r²SCAN gives cuspidine (Ca4Si2O7F2) an average Bader charge of Ca of 1.65 e, an average Bader charge of Si of 3.31 e, an average Bader charge of O of -1.64 e and an average Bader charge of F of -0.85 e.
r²SCAN+rVV10 gives Mn3PtTe8 [R-3m] a magnetization M of 0.78 Bohr magnetons per atom.
r²SCAN+SOC gives C11H16NO5P [P21] a spin-orbit-induced spin splitting in the valence band of 0.00 meV and a conduction-band spin splitting Δ_c of 0.00 meV.
r²SCAN predicts that Hf3Ru3Ge2Si [P-62m] has a density of states at the Fermi level with spin-orbit coupling of 0.38 per eV per atom.
In the lab, YFe4P12 (Im-3) shows a bulk modulus of 144 GPa (filled skutterudite). r²SCAN predicts that YFe4P12 [Im-3] has an elastic shear modulus of 127 GPa, a Young's modulus of 303 GPa, a Poisson's ratio of 0.20, a density of 4.87 g/cm³, a bulk modulus of 166 GPa and a universal elastic anisotropy (A_U) of 0.01.
r²SCAN predicts that Ag2H2P2O7 [Fddd] has an oxygen 2p occupation number per atom of 5.0 and an occupied O 2p band centre relative to the VBM of -4.32 eV.
r²SCAN predicts that SrLaAl [P63/mmc] has a nearest-neighbour La–Al distance of 3.22 Å and a shortest Sr–Sr distance of 3.64 Å.
r²SCAN+rVV10 predicts that Rb3Pu3SnSe8 [R-3m] has an average Bader charge of Rb of 0.80 e, an average Bader charge of Pu of 1.76 e, an average Bader charge of Sn of 1.27 e and an average Bader charge of Se of -1.12 e.